DFT results

With HSE06-D3(BJ)//r2SCAN+rVV10, we obtain for the reaction O-H* + HfCl4 → O-HfCl3* + HCl at a full inhibitor layer of pivalic acid (bound by tBuCOOH + OH* → C5H9O2* + H2O; 2.8 per nm²) on amorphous SiO2 with 4.1 OH per nm² (1.45 nm² cell) (remark: not checked against measurements; one patch of a glass that a learned potential made; the slab has a lower form) an E_TS relative to the separated reactants of -0.52 eV, a transition-state energy relative to the adsorbed state of 0.65 eV, an inhibitor-induced shift in transition-state energy (inhibited minus uninhibited surface, each at its best site) of 0.22 eV, an energy of the adsorbed products relative to the separated reactants of -0.66 eV and a ΔE_rxn (separated reactants → separated products) of -0.79 eV.